Computed values

Compound & Space group & Case & Method & Remark & Result \\
\hline
GeTe$_4$Ti & - & neutral Te-on-Ti antisite ($\mathrm{Te_{Ti}}$) in a sheet, 36-atom cell, from the pure elements & DFT-r2SCAN & - & defect formation enthalpy ΔH$_f$ 3.74 eV \\
CaCuO$_2$ & P4/mmm & In dopant on a Ca site ($\mathrm{In_{Ca}}$), 1 in 8 & PBEsol+DMFT & - & long-time d-shell moment in the paramagnet (maximum over sites) 0.145 μB; highest instantaneous on-site magnetic moment of the d electrons 0.728 μB \\
BeP2 & C2/c & Au substituting for P (site 4 of 5), 1 in 32 & PET-OMat-S (machine-learned potential) & - & substitution energy E$_{sub}$ 1.69 eV \\
Co2Pd3Ni & P3m1 & (11-20) surface, 3.9 Å film & DFT-PBEsol & - & surface energy σ 2.21 J/m² \\
Hf$_3$InZn$_2$ & P4/mmm & - & r2SCAN+rVV10 & - & N(E) within ~0.2 eV of E$_F$ 0.715 states/eV per atom \\
Cd$_3$HgS$_4$ & P1 & Bi dopant on a S site ($\mathrm{Bi_{S}}$) (site 8 of 8), 1 in 16 & DFT-HSE06 & - & calculated E$_{gap}$ (HOMO-LUMO) 0.000 eV \\
In2Si2O7 & C2/m & Te substituting for In, 1 in 10 & DFT-HSE06 & doubtful: a missing or small moment may come from starting with too little spin, or none & substitution energy E$_{sub}$ 4.92 eV \\
Au$_2$CaMg$_2$ & P4/mmm & neutral Ca-on-Au antisite ($\mathrm{Ca_{Au}}$), 30-atom cell & DFT-HSE06 & - & N(E) within ~0.4 eV of E$_F$ 0.410 states/eV per atom \\
Au$_4$Cu$_2$LiZn$_2$ & C2/m & - & PET-OMAD-S (machine-learned potential) & - & polycrystalline shear wave velocity 1.562 km/s; elastic Debye temperature θ$_D$ 215.5 K \\
fct CoPt & - & In dopant on a Pt site ($\mathrm{In_{Pt}}$), 25% In & DFT-PBEsol & - & N(E) within ~0.4 eV of E$_F$ 1.307 states/eV per atom; spin polarization ratio near the Fermi energy -58.89 %; total spin moment per cell 6.886 μB; maximum atom-resolved spin moment 1.577 μB \\
BaGe$_2$Ru$_2$ & Fddd & (100)-oriented surface, 9.5 Å film & DFT-HSE06 & - & N(E) within ~0.2 eV of E$_F$ 0.406 states/eV per atom \\
PtNi3 & R-3m & - & DFT-HSE06 & - & N(E) within ~0.2 eV of E$_F$ 0.297 states/eV per atom; spin polarization ratio near the Fermi energy -17.68 %; maximum atom-resolved spin moment 1.103 μB \\
PtRuTa$_2$ & C2/m & - & AM05 & doubtful: it includes the strain energy of another functional's geometry & heat of formation -0.44 eV atom⁻¹ \\
Nb$_2$NiV & Ama2 & - & DFT-PBEsol & - & volume per atom 14.7 Å³/atom \\
Cl$_2$HgO$_2$Sn$_2$ & C2/m & - & DFT-PBEsol & - & elastic Debye temperature θ$_D$ 167.7 K \\
GaIrV$_6$ & Pm$\bar{3}$ & neutral vanadium-on-Ir antisite, 32-atom cell, from the pure elements & DFT (LDA) & doubtful: it includes the strain energy of another functional's geometry & defect formation enthalpy ΔH$_f$ 1.91 eV \\